DFT results

formula, space group, system, theory, remark, result
thulium tungsten carbide (TmWC₂), #62, "(102) face, slab: large", RPBE, -, DFT-RPBE adsorption energy E_ads of H -0.58 eV
indium telluride (In₅Te), #8, -, RPBE, -, DFT-RPBE adsorption energy E_ads of H 0.67 eV; adsorption energy of OH calculated with the RPBE functional 0.22 eV
half-Heusler SnAuMg, #216, "(110) face, slab: large", RPBE, -, DFT-RPBE adsorption energy E_ads of H 0.108 eV
intermetallic CoIr₅, #65, (131) face, RPBE, -, DFT-RPBE adsorption energy E_ads of H -0.39 eV; DFT-RPBE adsorption energy E_ads of S -1.997 eV; RPBE adsorption energy difference E_ads(H) − E_ads(S) 1.61 eV
CuGe2As3, Cc, "(101) surface, slab: large", RPBE, -, DFT-RPBE adsorption energy E_ads of H -0.30 eV
intermetallic Hf₂NbTl, #63, "(110) face, slab: large", RPBE, -, DFT-RPBE adsorption energy E_ads of H -0.85 eV
NiPd3Si4, P21/m, (012) surface, RPBE, -, DFT-RPBE adsorption energy E_ads of H -0.508 eV; adsorption energy of CO calculated with the RPBE functional -0.55 eV; DFT-RPBE adsorption energy of atomic hydrogen minus that of CO 0.04 eV
ZrMnSi, Pnma, (101) surface, RPBE, -, DFT-RPBE adsorption energy E_ads of H -0.92 eV; DFT-RPBE adsorption energy E_ads of S -3.19 eV; RPBE adsorption energy difference E_ads(H) − E_ads(S) 2.27 eV
titanium gallium carbide (Ti₆GaC₄), #63, -, RPBE, −1.17 eV on another face, DFT-RPBE adsorption energy E_ads of H -0.77 eV
tantalum cobalt boride (TaCo₂B₄), #71, (112) face, RPBE, -, DFT-RPBE adsorption energy E_ads of H -0.32 eV; adsorption energy of OH calculated with the RPBE functional -0.62 eV; DFT-RPBE adsorption energy of atomic hydrogen minus that of OH 0.30 eV
tungsten molybdenum boride (WMoB), #69, (100) face, RPBE, -, DFT-RPBE adsorption energy E_ads of H -0.73 eV; DFT-RPBE adsorption energy E_ads of N -1.73 eV; RPBE adsorption energy difference E_ads(H) − E_ads(N) 0.996 eV
gallium hafnium nitride (GaHf₃N₂), #194, "(0001) face, slab: large", RPBE, -, DFT-RPBE adsorption energy E_ads of H -1.181 eV